Computed values

a bilayer of GaSe-type In2SSe (S-In-In-Se from the bottom) sliding from AbbA BaaB to AbbA CbbC stacking (registry given bottom first, anions in caps) was studied in rev-vdW-DF2 (remark: not checked against measurements), where its lattice constant (fixed at the lone layer's) equals 3.957 Å, its change in the electrostatic potential step (vacuum above minus below) equals 12.9 mV and its switchable 2D polarization (half the magnitude of the change in the vertical dipole per area) equals 0.057 pC/m.
the Ga2O3 analogue of monolayer α-In2Se3 (relaxed from polar initial positions, fourfold metal on the lower side, sixfold on the upper) was studied in DFT-LDA (remark: not checked against measurements), where its lattice constant equals 3.018 Å, its thickness between its outer atomic planes equals 4.43 Å, its height of the middle anion above the metals' mean equals 0.248 Å, its out-of-plane 2D polarization (positive upward) equals -24.24 pC/m and its electrostatic potential step (vacuum above minus below) equals -2.738 V.
a bilayer of WSiGeN4 (N-Si-N-W-N-Ge-N from the bottom) on WSi2N4 sliding from AbBcBbA BaAcAaB to AbBcBbA CbBaBbC stacking (stacking notation starts at the bottom, capitals mark anions, common in-plane lattice imposed on the layers) was studied in optB86b-vdW (remark: not checked against measurements), where its lattice constant equals 2.932 Å, its change in the electrostatic potential step (vacuum above minus below) equals 0.3 mV, its switchable 2D polarization (half the magnitude of the change in the vertical dipole per area) equals 0.001 pC/m and its peak interlayer shear stress (out of AbBcBbA BaAcAaB stacking) equals 1215 MPa.
Within r2SCAN+rVV10, 4L GaSe (AbbA/BccB/AbbA/BaaB) (registry given bottom first, anions in caps) is found to have a lattice constant (fixed at the lone layer's) of 3.751 Å.
a bilayer of HfSSe (S-Hf-Se from the bottom) on GaSe sliding from AbbA BaC to AbbA CbA stacking (stacking notation starts at the bottom, capitals mark anions, common in-plane lattice imposed on the layers) was studied in r2SCAN+rVV10 (remark: not checked against measurements), where its lattice constant equals 3.720 Å, its biaxial strain of the GaSe layer equals -0.84 %, its biaxial strain of the HfSSe (S-Hf-Se from the bottom) layer equals 0.89 %, its magnitude of the electrostatic potential step across a lone HfSSe layer on this lattice equals 0.071 V, its change in the electrostatic potential step (vacuum above minus below) equals 18.8 mV and its switchable 2D polarization (half the magnitude of the change in the vertical dipole per area) equals 0.083 pC/m.
Within r2SCAN+rVV10, a bilayer of SnSSe (Se-Sn-S from the bottom) on GaSe sliding from AbbA BcA to AbbA CaB stacking (stacking notation starts at the bottom, capitals mark anions, common in-plane lattice imposed on the layers) (remark: not checked against measurements) is found to have a lattice constant of 3.744 Å, a biaxial strain of the GaSe layer of -0.19 %, a biaxial strain of the SnSSe (Se-Sn-S from the bottom) layer of 0.21 %, a magnitude of the electrostatic potential step across a lone SnSSe layer on this lattice of 0.302 V, a change in the electrostatic potential step (vacuum above minus below) of 44.6 mV and a switchable 2D polarization (half the magnitude of the change in the vertical dipole per area) of 0.198 pC/m.
Within optB86b-vdW, a bilayer of WSSe (S-W-Se from the bottom) on WSSe (Se-W-S from the bottom) sliding from AbA BcB to AbA CaC stacking (at 4 GPa vertical pressure, sites listed from the bottom up, capitals for anions) (remark: not checked against measurements) is found to have a lattice constant (fixed at the lone layer's) of 3.232 Å, a change in the electrostatic potential step (vacuum above minus below) of 248.3 mV, a switchable 2D polarization (half the magnitude of the change in the vertical dipole per area) of 1.099 pC/m, a 2D elastic constant C11 of one layer of 138.3 N/m and a 2D elastic constant C12 of one layer of 26.7 N/m.
a 6-layer stack of WS2 in AbA CaC AbA BcB AbA BcB stacking (sites lettered from the bottom, anions in capitals) was studied in rev-vdW-DF2 (remark: not checked against measurements), where its lattice constant (fixed at the lone layer's) equals 3.170 Å, its electrostatic potential step (vacuum above minus below) equals -61.1 mV and its out-of-plane 2D polarization (positive upward) equals -0.541 pC/m.
a bilayer of MoSSe (Se-Mo-S from the bottom) on MoSSe (S-Mo-Se from the bottom) sliding from AbA BcB to AbA CaC stacking (at 2 GPa vertical pressure, sites listed from the bottom up, capitals for anions) was studied in r2SCAN+rVV10 (remark: not checked against measurements), where its lattice constant (fixed at the lone layer's) equals 3.236 Å, its magnitude of the electrostatic potential step across a lone MoSSe layer on this lattice equals 0.741 V, its change in the electrostatic potential step (vacuum above minus below) equals 116.1 mV, its switchable 2D polarization (half the magnitude of the change in the vertical dipole per area) equals 0.514 pC/m, its sliding barrier equals 24.33 meV per unit cell and its sliding barrier per area equals 2.684 meV/Å².
Within rev-vdW-DF2, a bilayer of GaSe-type GaInSe2 (Se-Ga-In-Se from the bottom) on ZrSe2 sliding from AbC AbbA to AbC BccB stacking (stacking notation starts at the bottom, capitals mark anions, common in-plane lattice imposed on the layers) (remark: not checked against measurements) is found to have a lattice constant of 3.834 Å, a change in the electrostatic potential step (vacuum above minus below) of -30.0 mV and a switchable 2D polarization (half the magnitude of the change in the vertical dipole per area) of 0.133 pC/m.
Within DFT (PBEsol), a CuInP2S6-type monolayer of CuScP2Se6 (relaxed from a polar start, dipole pointing up) (remark: not checked against measurements; another form is lower than the polar one) is found to have a lattice constant of 6.351 Å, a thickness between its outer atomic planes of 3.51 Å, an out-of-plane 2D polarization (positive upward) of 3.8 pC/m and an electrostatic potential step (vacuum above minus below) of 0.429 V.